amorphous Al2O3 with 7.2 F per nm², reaction Al(CH3)* + F* + CH4(g) → Al(CH3)2* + HF(g) at a top Al atom (originally bonded to 2 O and 2 F), 1.11 nm² cell by rev-vdW-DF2//r2SCAN+rVV10 (remark: not checked against measurements; a state may be metastable; one patch of a glass that a learned potential made; the surface is metastable, as it has a lower form) => reaction energy for uptake of the ligand 2.28 eV
α-AlF₃(011̄2) with one extra AlF₃ formula unit, reaction Al* + F* + H(Me2amd)(g) → Al(Me2amd)* + HF(g) (Me2amd = N,N'-dimethylacetamidinate) at the added Al atom (originally bonded to 5 F), surface area of 1.92 nm² per cell by RPBE//r2SCAN+rVV10 (remark: not checked against measurements; a state may be metastable) => reaction energy for uptake of the ligand 0.72 eV
a-HfO₂ surface, F surface density 6.7 nm⁻², reaction HfBr3* + F* + SiBr4(g) → HfBr4* + SiFBr3(g) at a top Hf atom (originally bonded to 5 F and 1 O), surface area of 1.19 nm² per cell by rev-vdW-DF2//r2SCAN+rVV10 (remark: not checked against measurements; a state may be metastable; one patch of a glass that a learned potential made; the surface is metastable, as it has a lower form) => reaction energy for uptake of the ligand -0.28 eV